tetragonal Ga$_{15}$InMg$_{4}$ in P4/mmm by r2SCAN meta-GGA -> E$_{f}$ 0.00 eV/atom
HoAu2 in I4/mmm by r2SCAN meta-GGA -> E$_{f}$ -0.96 eV/atom
cubic CdS in Pm-3n by r2SCAN+rVV10 -> E$_{f}$ -0.65 eV/atom [observed: CdS (P63mc): formation enthalpy -161.9 kJ/mol, or -0.839 eV/atom (single crystal, 298 K)]
GaRuF6 in R-3 by r2SCAN meta-GGA -> E$_{f}$ -2.35 eV/atom
Cu3B7O13I in F-43c by r2SCAN+U -> E$_{f}$ -2.14 eV/atom
tetragonal Pd$_{4}$MnLa$_{2}$As$_{3}$ in P-4m2 by r2SCAN meta-GGA -> E$_{f}$ -0.95 eV/atom
Cu(HSO4)2 in P21/c by r2SCAN+U -> E$_{f}$ -1.30 eV/atom
trigonal Cu$_{3}$Ru$_{6}$Sb$_{8}$ in P-3m1 by r2SCAN meta-GGA -> E$_{f}$ -0.17 eV/atom
hexagonal PbCuSm in P6$_{3}$mc by r2SCAN meta-GGA -> E$_{f}$ -0.53 eV/atom
tetragonal Cu$_{4}$NiSc$_{5}$ in P4/mmm by r2SCAN meta-GGA -> E$_{f}$ -0.31 eV/atom
monoclinic C$_{12}$H$_{20}$Ge$_{2}$O$_{2}$ in P2$_{1}$/c by r2SCAN+rVV10 -> E$_{f}$ -0.14 eV/atom
monoclinic Rh$_{4}$Ni$_{3}$ in Cm by r2SCAN meta-GGA -> E$_{f}$ 0.03 eV/atom